Calculated properties

D019 Mn3Ga (space group #194) | DFT-r2SCAN | G: 61 GPa | Young's modulus E: 148 GPa